NaAgO [F-43m] | PBE0 | theoretical direct gap Eg,dir 0.845 eV
ScInN2 [C2] | PET-OMAD-S (machine-learned potential) (remark: without LO-TO splitting) | highest Γ-point phonon frequency 577 cm⁻¹
LaYGa2O6 [P4/mmm], at 4 GPa | PET-OMat-S (machine-learned potential) | mean atomic volume 11.4 A^3/atom
SiC [P3m1], +1.12% shear strain between [0001] and [1-100] | MACE-MPA-0 (machine-learned potential) | E_strain 0.560 meV/atom | τ_shear 1.520 GPa
In4AsN3 [P-43m], +2.25% uniaxial strain along [111] | LDA (remark: without LO-TO splitting) | highest Γ-point phonon frequency 480 cm⁻¹
In2AuAlSb4 [P-4m2] | MACE-MPA-0 (machine-learned potential) | bulk modulus K 45 GPa
ordered Cd0.5Zn0.5Te [Pmn21], -1% biaxial strain in the (001) plane | MACE-MPA-0 (machine-learned potential) | E_strain 1.714 meV/atom | mean biaxial stress (tension positive) -0.837 GPa
GaBP2 [P-4m2] | PBEsol | Debye temperature derived from elastic moduli 618.8 K